DFT results

With DFT (r2SCAN), we obtain for Li$_{2}$ZnSiTe$_{4}$ (space group I$\bar{4}$2m) a computed band gap of 1.33 eV. Calculations on MgHg$_{2}$Se$_{3}$ (space group Imm2) with Boltzmann equation in the hybrid HSE06 yield a share of the lattice thermal conductivity that is tunnelling between modes at 300 K by the Boltzmann equation in HSE06 of 7.00 %, a ratio of the best direction's lattice thermal conductivity to the worst's at 300 K by the Boltzmann equation in HSE06 of 1.78, a lattice thermal conductivity in its worst direction at 300 K by the Boltzmann equation in HSE06 of 0.89 W/(m K), a mean width of the phonons, as a share of their frequency, at 300 K by the Boltzmann equation in HSE06 of 5.30 % and a mean lattice thermal conductivity in HSE06 at 300 K of 1.21 W/(m K). Calculations on ZnGaAlTe$_{4}$ (space group I$\bar{4}$) with first-order quasi-harmonic phonons in HSE06 (with r2SCAN's k-mesh correction) yield a share of the positive part of the expansion at 300 K that modes with a negative Grüneisen parameter cancel, by HSE06 of 2 %. With r2SCAN+U, we obtain for Pb2Cu(PO4)2 (space group P-1) a bulk modulus of 64 GPa.